Task: estimate the r2SCAN meta-GGA result for BaSr3Sn2 (space group Pmc21).
Answer: electron effective mass along the a axis 0.10 m0, m$_{e}$* along c 0.49 m0 and electron effective mass m$_{e}$* along the b direction 0.58 m0

Q: What does r2SCAN meta-GGA give for rhombohedral Ti$_{2}$Pt$_{3}$Zn$_{2}$ (space group R$\bar{3}$m)?
A: The Ti 3d orbital occupancy per atom is 2.9, the mean energy of the filled titanium 3d states measured from the Fermi level is -2.87 eV, the Pt 5d orbital occupancy per atom is 9.0, the mean energy of the filled platinum 5d states measured from the Fermi level is -4.28 eV, the Zn 3d orbital occupancy per atom is 10 and the mean energy of the filled zinc 3d states measured from the Fermi level is -7.59 eV.

Q: What does r2SCAN meta-GGA give for monoclinic Zr$_{4}$IrPd$_{3}$ (space group Pm)?
A: The real relative permittivity (n² − k²) at 633 nm is 1.5 and the imaginary part of the relative permittivity at 633 nm is 20.

Q: What does r²SCAN shifted to the HSE06 gap give for Ba3SeO6 (space group R-3)?
A: The refractive index n (λ → ∞) is 1.93, the high-frequency dielectric constant is 3.72, the refractive index at a wavelength of 589 nm is 1.96, the long-wavelength birefringence is 0.012, the birefringence at a wavelength of 589 nm is 0.013 and the Abbe number is 43.

Q: What does r2SCAN meta-GGA give for trigonal ordered Rb$_{1.5}$Na$_{0.5}$OsO$_{4}$ (space group P$\bar{3}$m1)?
A: The closest Os–O contact distance is 1.77 angstrom, the closest Na–O contact distance is 2.41 angstrom and the closest Rb–O contact distance is 2.72 angstrom.

Task: estimate the r2SCAN meta-GGA result for orthorhombic Nd$_{7}$VO$_{4}$Se$_{8}$ (space group Pbam).
Answer: mean net atomic charge of Nd from Bader analysis 2.00 e, mean net atomic charge of V from Bader analysis 1.63 e, mean net atomic charge of O from Bader analysis -1.37 e and mean net atomic charge of Se from Bader analysis -1.27 e

Task: estimate the r2SCAN meta-GGA result for Hf4AlGeN2 (space group P-6m2).
Answer: V/N 15.4 Å³/atom

Task: estimate the r2SCAN meta-GGA result for Mg6AgZn2 (space group P-3m1).
Answer: density of electronic states at ε$_{F}$ 0.28 per eV per atom

Q: What does r²SCAN shifted to the HSE06 gap give for monoclinic Sr$_{2}$LaNbO$_{6}$ (space group C2/m)?
A: The refractive index n (λ → ∞) is 2.02, the high-frequency dielectric constant is 4.07, the refractive index at a wavelength of 589 nm is 2.06, the long-wavelength birefringence is 0.029, the birefringence at a wavelength of 589 nm is 0.033 and the Abbe number is 31.

Q: What does r2SCAN meta-GGA give for hexagonal RhPdSn (space group P6$_{3}$/mmc)?
A: The ħω_p (intraband, unscreened) is 4.83 eV, the unscreened plasma energy (minimum over polarisation directions) is 3.64 eV, the ħω of the lowest plasmon is 14.73 eV, the −ε′/ε″ (633 nm) is 0.12, the percentage of solar radiation absorbed by an opaque slab is 40 % and the VLT (10 nm film) is 31 %.

Task: estimate the r2SCAN meta-GGA result for Cu2ZnHfS4 (space group I-42m).
Answer: m$_{e}$* (DOS) 2.0 m0, effective density of states for electrons at T = 300 K 7e+19 per cm³, splitting between the lowest and second-lowest conduction bands 0.28 eV, effective mass of holes 3.2 m0, hole density-of-states effective mass 8.4 m0 and effective density of states at the valence band edge at 300 K 6.1e+20 per cm³

Q: What does r²SCAN shifted to the HSE06 gap + spin-orbit coupling give for Pb8Y6OF32 (space group R-3)?
A: The n$_{o}$(589 nm) is 1.79 and the RI at 589 nm (along c) is 1.80.

Task: estimate the r²SCAN+U shifted to the HSE06 gap result for triclinic Sr$_{2}$Co(SeO$_{3}$)$_{3}$ (space group P$\bar{1}$).
Answer: refractive index n (λ → ∞) 1.82, high-frequency dielectric constant 3.32, refractive index at a wavelength of 589 nm 1.85, long-wavelength birefringence 0.047, birefringence at a wavelength of 589 nm 0.050 and Abbe number 39

Q: What does r2SCAN meta-GGA give for SrSnTeO6 (space group P-31c)?
A: The conduction-band effective mass is 0.45 m0.

Task: estimate the r2SCAN meta-GGA result for triclinic K$_{4}$ZnO$_{3}$ (space group P$\bar{1}$).
Answer: mean net atomic charge of K from Bader analysis 0.80 e, mean net atomic charge of Zn from Bader analysis 1.02 e and mean net atomic charge of O from Bader analysis -1.40 e

Q: What does r2SCAN meta-GGA give for orthorhombic Sr$_{2}$NiPdIn$_{4}$ (space group Amm2)?
A: The density of electronic states at ε$_{F}$ is 0.40 per eV per atom.

Q: What does r2SCAN meta-GGA give for Li2CrTiS4 (space group P2/m)?
A: The closest Cr–S contact distance is 2.43 angstrom, the closest Ti–S contact distance is 2.48 angstrom and the closest Li–S contact distance is 2.57 angstrom.

Q: What does r2SCAN meta-GGA give for tetragonal ScPd$_{9}$Sb$_{2}$ (space group P4/mmm)?
A: The E$_{form}$ is -0.54 eV/atom.

Q: What does r2SCAN meta-GGA give for CsCl-type OsAl?
A: The ħω_p (intraband, unscreened) is 8.60 eV, the ħω of the lowest plasmon is 2.46 eV, the width of the transparent region above the plasmon frequency is 0.00 eV, the −ε′/ε″ (633 nm) is 4.2, the percentage of solar radiation absorbed by an opaque slab is 24 % and the VLT (10 nm film) is 75 %.

Q: What does r2SCAN meta-GGA give for tetragonal CaMnFeP$_{2}$ (space group I$\bar{4}$m2)?
A: The local magnetic moment on Mn is 3.17 μ_B, the local magnetic moment on Fe is -2.31 μ_B and the local magnetic moment on P is -0.05 μ_B.

Task: estimate the r2SCAN meta-GGA result for ScMg2Ge (space group P4/mmm).
Answer: avg. Im ε$_{inter}$ for λ from 800 to 2500 nm 18

Q: What does r2SCAN meta-GGA give for CaBiO2Cl (space group P21/m)?
A: The mean net atomic charge of Ca from Bader analysis is 1.61 e, the mean net atomic charge of Bi from Bader analysis is 1.84 e, the mean net atomic charge of O from Bader analysis is -1.31 e and the mean net atomic charge of Cl from Bader analysis is -0.83 e.

Task: estimate the r²SCAN+U result for cubic SrVO3 (space group Pm-3m).
Answer: mean net atomic charge of Sr from Bader analysis 1.63 e, mean net atomic charge of V from Bader analysis 2.19 e and mean net atomic charge of O from Bader analysis -1.27 e

Q: What does r2SCAN meta-GGA give for monoclinic Ag$_{3}$GaBr$_{2}$F$_{6}$ (space group C2/m)?
A: The V/N is 16.4 Å³/atom.